First-principles data

EuAsO4 (I41/amd) | r2SCAN | occupation n_5d per Eu atom: 1.1 | barycentre of the filled part of the Eu 5d band referenced to the valence band edge E_v: -2.92 eV | occupation n_4f per Eu atom: 6.1 | barycentre of the filled part of the Eu 4f band referenced to the valence band edge E_v: -0.88 eV | occupation n_4s per As atom: 0.5 | barycentre of the filled part of the As 4s band referenced to the valence band edge E_v: -8.04 eV
Ba2NiCuIn6 (R-3m) | r2SCAN | occupation n_5p per Ba atom: 5.9 | centre of gravity of the occupied Ba 5p states with respect to the Fermi energy: -14.28 eV | occupation n_3d per Ni atom: 9.0 | centre of gravity of the occupied Ni 3d states with respect to the Fermi energy: -2.05 eV | occupation n_3d per Cu atom: 9.7 | centre of gravity of the occupied Cu 3d states with respect to the Fermi energy: -3.35 eV
C10H13NO3 (P-1) | r2SCAN+rVV10 | occupation n_2p per C atom: 2.8 | barycentre of the filled part of the C 2p band referenced to the valence band edge E_v: -5.01 eV | occupation n_1s per H atom: 0.6 | barycentre of the filled part of the H 1s band referenced to the valence band edge E_v: -5.95 eV | occupation n_2p per O atom: 4.9 | barycentre of the filled part of the O 2p band referenced to the valence band edge E_v: -3.57 eV
CaScAu4Ga2 (R-3m) | r2SCAN | occupation n_3d per Sc atom: 1.9 | centre of gravity of the occupied Sc 3d states with respect to the Fermi energy: -2.96 eV | occupation n_5d per Au atom: 9.6 | centre of gravity of the occupied Au 5d states with respect to the Fermi energy: -5.01 eV | occupation n_4s per Ga atom: 1.5 | centre of gravity of the occupied Ga 4s states with respect to the Fermi energy: -6.44 eV
Sr2Pd3InGe4 (P-4m2) | r2SCAN | occupation n_4s per Ge atom: 1.5 | centre of gravity of the occupied Ge 4s states with respect to the Fermi energy: -8.52 eV | occupation n_4p per Ge atom: 3.0 | centre of gravity of the occupied Ge 4p states with respect to the Fermi energy: -2.88 eV
Ti6RuTe2 (P-62m) | r2SCAN | occupation n_3d per Ti atom: 3.0 | centre of gravity of the occupied Ti 3d states with respect to the Fermi energy: -1.63 eV | occupation n_4d per Ru atom: 7.3 | centre of gravity of the occupied Ru 4d states with respect to the Fermi energy: -2.88 eV | occupation n_5s per Te atom: 1.6 | centre of gravity of the occupied Te 5s states with respect to the Fermi energy: -13.36 eV
CaCu4Sb2 (R-3m) | r2SCAN | occupation n_3d per Cu atom: 9.8 | centre of gravity of the occupied Cu 3d states with respect to the Fermi energy: -3.22 eV | occupation n_5s per Sb atom: 1.7 | centre of gravity of the occupied Sb 5s states with respect to the Fermi energy: -10.12 eV | occupation n_5p per Sb atom: 4.4 | centre of gravity of the occupied Sb 5p states with respect to the Fermi energy: -3.50 eV
Cu3CdTi4O12 (Im-3) | r2SCAN+U | occupation n_2p per O atom: 5.0 | barycentre of the filled part of the O 2p band referenced to the valence band edge E_v: -2.84 eV